[r²SCAN on HSE06 geometries] beta-trisilicon tetranitride, Rh interstitial, charge -2, spin 1/2, about C3h symmetry, nucleus: Rh with 3 Si at 2.45 to 2.47 Å and 3 N at 2.55 to 2.58 Å, part of the defect and with the most spin (remark: this charge is never the stable one): Voronoi spin population of the atom = 0.247 electrons
[optB88-vdW//rev-vdW-DF2] CH₂ on δ-Ni₂Si(100) in the b < a < c setting, Ni-terminated, precovered with CH₃ (7.6 nm⁻²), slab cell with a surface area of 1.05 nm² (remark: the same calculation in rev-vdW-DF2 missed its lab check on clean surfaces; the search may have missed a lower arrangement of the layer): formation energy relative to CH₄(g) and H₂(g) = 1.86 eV, shift in adsorption energy vs. the clean surface (positive if weaker) = 0.85 eV
[DFT-r2SCAN] amorphous Ga2O3, Ga atom (bonded to 4 O; 3.20 Å from the defect) at an O vacancy (charge +2; the missing O was bonded to 3 Ga; nearest metals Ga at 1.9 Å, Ga at 2.2 Å, Ga at 2.9 Å, Ga at 3.0 Å and Ga at 3.2 Å) (remark: such values missed their lab check; a learned potential made the glass; includes a lasting rearrangement of the glass): ⁷¹Ga quadrupolar coupling constant C_Q = 20.7 MHz, η (EFG) = 0.43
[PBEsol ΔSCF on HSE06 geometries] a-HfO₂ on a-InGaZnO₄, O atom (bonded to 2 Zn at 1.90 Å and 1 In at 2.01 Å; 2.5 Å from the defect's centre; 0.3 Å into the amorphous InGaZnO4 from the interface) at an O vacancy (charge 0; 2.4 Å into the amorphous InGaZnO4 from the interface) in a stack (remark: atoms' shifts narrowly missed their lab check; one small model of the interface; includes a wider rearrangement of the stack; atoms move off their sites): O 1s chemical shift relative to the same atom in the absence of the defect = 0.27 eV, O 1s ΔBE, initial-state part (with defect minus without, same atom) = 0.42 eV, contribution of final-state screening to the oxygen 1s XPS shift compared with the same atom without the defect = -0.15 eV
[HSE06 on r²SCAN geometries] amorphous In-Ga-Zn oxide (In:Ga:Zn = 3:2:1), In atom (neighbours O at 2.12, 2.14, 2.15 and 2.19 Å; H at 1.76 Å; nearest metal Ga at 3.15 Å; 1.76 Å from the defect) at interstitial H (charge -1; as H on metal; nearest metals In at 1.8 Å, Zn at 2.1 Å, Ga at 2.7 Å, Zn at 3.1 Å and Ga at 3.5 Å) (remark: such values missed their lab check, which had only other elements; a learned potential made the glass; usually not the lowest form at this charge): quadrupole coupling constant C_Q of ¹¹⁵In = -193 MHz, η (EFG) = 0.42
[binary-encounter-Bethe (BEB) theory on Hartree-Fock orbitals with an ωB97M-V threshold] gaseous SnMe2(NMe2), name: (dimethylamido)dimethyltin (remark: this method missed its lab check): maximum total electron ionization cross section σ_max = 18.0 Å²
[DFT-HSE06] zirconium(IV) oxide (ZrO₂) (space group Pca2₁, #29), substitutional Nb impurity at the Zr site (remark: less sure for a partly filled d or f shell; a charge may not be stable; an unsure finite-size correction; the carriers may be the host's own; the host's gap may be too narrow; this method missed its lab check): (−4/−5) level relative to the valence band maximum = 5.38 eV, (−4/−5) level's depth below the conduction band minimum = 0.15 eV
[DD-PBE0 + transition-state theory with r²SCAN prefactors] H at an interstitial site in amorphous Sn-Zn oxide (Sn:Zn = 1:2 at. ratio), number of atoms: 154, sample index: 2 (remark: a learned potential made the glass; the activation energy is too high, to judge by measurements on In-Ga-Zn oxides): activation energy Ea for diffusion of the defect with charge +1 between 100 and 400 °C = 1.24 eV, log₁₀(D₀ / cm² s⁻¹) for charge state +1, 100–400 °C = 0.0
[optB88-vdW on rev-vdW-DF2 geometries] clean wurtzite ZnO(10-10) slab, ordered monolayer of the phosphonic acid C6H2F5O3P (R-PO(OH)2 → RPO3H* + H*, R = pentafluorophenyl, H* on a surface anion) (remark: this kind of calculation missed its lab check; at one density or more, protons moved, so the layer isn't quite the equation's product): energetically most favorable coverage on a per-molecule basis (out of 2.39, 2.98 and 3.98) = 2.39 molecules/nm²
[DFT-r2SCAN] amorphous In-Zn oxide (In:Zn = 5:1), O atom (bonded to 4 In; 3.91 Å from the defect) at an O vacancy (charge +2; the missing O was bonded to 3 In and 1 Zn; nearest metals Zn at 2.1 Å, In at 2.4 Å, In at 2.5 Å, In at 2.6 Å and In at 3.1 Å) (remark: not checked against measurements; a learned potential made the glass; without the cell's charged background, about 0.2 eV higher per unit of positive charge; with the core hole its sign may differ): initial-state O 1s core-level binding energy shift relative to the O average in the defect-free film = 0.63 eV, initial-state chemical shift of the O 1s XPS binding energy from the same atom's defect-free value = -0.04 eV
[DFT-r2SCAN] amorphous In-Ga mixed oxide with a molar In-to-Ga ratio of 1:1, In atom (bonded to 5 O; 3.78 Å from the defect) at interstitial H (charge +1; as a hydroxyl; nearest metals Ga at 2.5 Å, In at 2.6 Å, In at 2.9 Å, Ga at 3.1 Å and Ga at 3.2 Å) (remark: such values missed their lab check, which had only other elements; a learned potential made the glass): quadrupole coupling constant C_Q of ¹¹⁵In = -139 MHz, η (EFG) = 0.28
[harmonic transition-state theory on RPBE//rev-vdW-DF2] the reaction Si2H6* → 2 SiH3* on Si-terminated NiSi2(111) precovered with 5.2 CH2CHCH2 per nm², 1.15 nm² cell (remark: the surface itself rearranges; the layer rearranges into a lower form than its reference; the layer has a lower arrangement that the search missed; counts from the reactant's rearranged layer; the search may have missed a lower arrangement of the layer; no saddle, and the path may rise further; the reactant is unbound in this method, so this means little): log10 of the forward rate coefficient in s⁻¹ at 200 °C = -16.3, log10 of the forward rate coefficient in s⁻¹ at 300 °C = -10.9, log10 of the forward rate coefficient in s⁻¹ at 400 °C = -7.1
[ωB97X-D3(BJ)] adduct Co(acac)2·(CH₃)₂NNH₂ preceding the gas-phase protolysis to Co(CH₃N(CH₃)NH)(acac) + Hacac, quartet; Hacac: acetylacetone (enol), acac: acetylacetonate: scissile Co–O bond distance = 2.00 Å, Mayer bond order of the reaction's scissile Co–O bond = 0.88, scissile H–N bond distance = 1.02 Å, Mayer bond order of the reaction's scissile H–N bond = 0.97, separation of the cobalt and nitrogen atoms between which the reaction forms a bond = 2.14 Å, Mayer bond order of the Co–N bond formed in the reaction = 0.36
[DFT-PBEsol] P21/c HfO₂ with 3.12% of the cations replaced by Si and 3.12% by Ce, fully relaxed, single Hf₃₀SiCeO₆₄ SQS (remark: not checked against measurements): calculated band gap Eg (counting any defect levels) = 2.18 eV
[HISS] rutile (titanium(IV) oxide), substitutional Re impurity at the Ti site, overall spin moment 3 μB when the defect charge is 0, 4 μB when it is -1 (remark: the spin is unsure; depends on the cell's size; the host also self-traps holes; such values missed their lab check): 0 K emission peak width (FWHM) for capture of a VBM hole by the -1 charge state = 0.64 eV
[DFT-r2SCAN] iridium(IV) oxide (IrO₂) (space group P4₂/mnm, #136), diffusion of interstitial N, at the rate-limiting saddle point for three-dimensional migration, N adjacent to 2 O and 2 Ir, while at equilibrium N replaces one O and pushes it off its site: q_Bader(N) = -0.25 e, Bader atomic volume of nitrogen = 8.2 Å3
[r²SCAN molecular dynamics] InGaZnO4, recoiling O atom, layered, Ga/Zn-ordered structure, axes b < a < c, bonded to 1 Ga and 3 In, 182-atom cell at 0 K, kicked about 3° off [100], 62° from pointing at a bonded neighbour, on a line that passes 0.9 Å from the In atom 3.9 Å ahead, one trajectory after a recoil of 14.3 eV (remark: may be off, as a trajectory didn't conserve energy well): E_kin of the PKA at 28.67 fs = 3.16 eV, E_kin of the PKA at 41.55 fs = 1.59 eV, E_kin of the PKA at 63 fs = 0.64 eV, E_kin of the PKA at 95.78 fs = 0.12 eV, E_kin of the PKA at 140.78 fs = 0.08 eV, E_kin of the PKA at 208.27 fs = 0.01 eV
[rev-vdW-DF2] CCCHO(ads) → CHCC(ads) + O(ads) on the Rh(100) surface: r(C···O) of the scissile bond in the transition structure = 2.13 Å, magnitude of the TS imaginary frequency with the slab atoms held fixed = 341 cm-1, q_Bader(ads) at the TS = -1.08 e, E_ZPE(TS) − E_ZPE(IS) = -0.08 eV
[DFT-r2SCAN] nitrogen-vacancy–hydrogen complex near the interface of SiO₂-capped GaN(1-100), in the GaN, 0.5 Å away from interface 1 (remark: one site in one model; the defect moves or rebonds away from this site; includes a wider rearrangement of the stack; the passivant doesn't stay bonded at the defect; its depth differs with its charge; not checked against measurements): hydrogen binding energy referenced to the free atom (Fermi energy at the GaN valence-band maximum, positive if favourable) = 2.40 eV
[B3LYP-D4/C-PCM with 12 explicit outer waters] [WF₅(H₂O)]⁻ dissolved in water, octahedrally coordinated, triplet spin state: average bond distance r(W–F) = 1.980 Å, average tungsten–water bond length = 2.114 Å, count of donated hydrogen bonds to outer-sphere water = 2, number of hydrogen bonds accepted from outer-sphere water molecules = 6
[DFT-HSE06] low quartz (silicon(IV) oxide), pair made of a Na interstitial and a substitutional Ga impurity at the Si site, charge +1, spin 1/2, about C1 symmetry, nucleus: Si with 4 O at 1.59 to 1.70 Å, 1.7 Å from the atom with the most spin (remark: HSE06, which gave the structure, may spread the hole too far): Voronoi spin population of the atom = -0.011 electrons, site-projected net spin of s character (PAW sphere) = -0.004 electrons, atomic p spin population ρp (PAW sphere) = -0.009 electrons, d contribution to the site's PAW-sphere spin magnetisation = -0.003 electrons
[r²SCAN+rVV10] a single Hf adatom on TiN(111), with a full layer of O in the places of the next N (remark: an idealized termination): adatom–O bond length (shortest) at the lowest-barrier diffusion transition state = 1.95 Å, adatom z coordinate at the saddle point of the easiest hop, with the clean surface's topmost atom at z = 0 = 1.19 Å, Bader charge at the saddle point of the lowest-barrier hop = 2.03 e, magnitude of the adatom's Hirshfeld magnetic moment (spin only) at the easiest hop's transition state = 0.57 μB
[LAK on r²SCAN geometries] amorphous In-Ga mixed oxide with a molar In-to-Ga ratio of 1:5, O atom (bonded to 2 In and 1 Ga; 2.53 Å from the defect) at interstitial H (charge -1; as a hydroxyl; nearest metals Ga at 2.3 Å, Ga at 2.7 Å, Ga at 2.7 Å, Ga at 2.7 Å and In at 2.8 Å) (remark: such values missed their lab check; a learned potential made the glass; metals trap two of the electrons, and in HSE06 such forms are almost never as stable as charge +1; includes a lasting rearrangement of the glass): oxygen-17 quadrupolar coupling C_Q = 4.23 MHz
[rev-vdW-DF2 on r²SCAN+rVV10 geometries] Si₂₇C₁₈O₄₅H₅₄ model of porous organosilicate glass (SiCOH) with two methyls for every three silicon atoms, reaction Si-O + CH3OH → Si-OCH3 + H-O of one molecule with one Si-O bond, bond with the minimum transition-state energy among those sampled (remark: barely checked against measurements; the glass is a bond-switching model; probably about 0.2 eV too low, to judge by coupled cluster on molecules): activation energy Ea from the lowest-energy pre-reaction state at the bond = 0.94 eV
[LAK on r²SCAN geometries] non-crystalline In–Ga–Zn oxide with [In]:[Ga]:[Zn] = 2:1:1, O atom (bonded to 4 In; to 3 In and 1 Ga without the defect; 2.25 Å from the defect) at an O vacancy (charge +2; the missing O was bonded to 2 In and 1 Ga; nearest metals In at 2.0 Å, In at 2.3 Å, Ga at 2.5 Å, In at 3.1 Å and In at 3.4 Å) (remark: such values missed their lab check; a learned potential made the glass; includes a lasting rearrangement of the glass): oxygen-17 quadrupolar coupling C_Q = -1.21 MHz
[B3LYP-D4/C-PCM] acid-hydrolysis transition state for the In-N bond of In(OH)₂(H₂O)-NHIn(OH)₂(H₂O) (InN cluster) with H₃O⁺ in water, 3 further explicit waters, etchant at 1 mol/L, hydrolysis; at this point: In-N breaks and H transfer: interatomic distance r(In-N) for the bond to the departing group = 2.908 Å, magnitude of the imaginary frequency ν‡ = 152 cm-1
[r²SCAN+rVV10//rev-vdW-DF2] H loss from adsorbed AlH(CH₃)₂ to give Al(CH₃)₂* and H* on Al/Ir-terminated IrAl(110) with 3.9 atoms/nm² of predeposited Al, slab cell with a surface area of 1.02 nm² (remark: the same calculation in rev-vdW-DF2 missed its lab check on clean surfaces' barriers; it may split as it lands; no saddle was found on the path): energy of the highest point on the proposed path relative to the adsorbed reactant = 0.36 eV
[ωB97M-V/C-PCM//B3LYP-D4] Si–N scission reaction between F⁻ and a water-solvated silicon nitride cluster (Si(NHSiH₃)F₂-NHSiH₃), 3 extra explicit H2O, [etchant] = 1 M, associative alternative to the lowest pathway found (remark: this method missed its lab check; ωB97M-V's Si-N barriers are far below those from measured etch rates): ΔG‡(25 °C, largest rise from reactants or any earlier minimum) = 63.6 kJ mol⁻¹
[DFT-PBEsol] t-ZrO₂:La (P42/nmc) with 6.25% La on the cation sublattice and 1.56% charge-compensating V_O on the O sublattice, -2% biaxial strain relative to the polar phase's (001) plane, lowest-energy orientation for this phase, one Zr₃₀La₂O₆₃ SQS cell (remark: the same calculation in r2SCAN+rVV10 missed its lab check): ΔE relative to the polar Pca2_1 film = -7.3 meV per formula unit
[DFT-r2SCAN] Sr-substituted Pbca HfO₂ (antipolar orthorhombic), Sr/(all cations) = 6.25%, compensating O vacancy site fraction = 3.12%, +2% biaxial strain relative to the polar phase's (001) plane, lowest-energy orientation for this phase, one Hf₃₀Sr₂O₆₂ SQS cell (remark: not checked against measurements): calculated band gap Eg (counting any defect levels) = 4.72 eV
[RPBE//r²SCAN+rVV10] otherwise uncovered (110) surface of GaSb, reaction CH3* → CH2* + H* (decomposition of an adsorbed fragment; the group's H moves to a surface Ga atom that is two bonds from its site, and its C atom bonds to a surface Sb atom that is bonded to its site) at two bonded surface atoms (Ga-CH3 and Sb-H), in-plane supercell area 1.58 nm² (remark: not checked against measurements): net energy change on reaction, ΔE = 1.36 eV
[r²SCAN molecular dynamics] aluminium antimonide (AlSb) (space group F-43m, #216), Al primary knock-on atom (PKA), 4-fold coordinated by Sb, 144 atoms in the cell, 0 K, knock-on direction ≈3° from [-1-1-1] and 68° from an outward bond vector, Sb atom 4.6 Å ahead and 2.3 Å off that line, one run with recoil energy 24.8 eV: E_kin of the PKA at 35.62 fs = 17.71 eV, E_kin of the PKA at 54.31 fs = 6.01 eV, E_kin of the PKA at 80.8 fs = 7.18 eV, E_kin of the PKA at 120.89 fs = 8.79 eV, E_kin of the PKA at 179.8 fs = 4.30 eV, E_kin of the PKA at 271 fs = 0.37 eV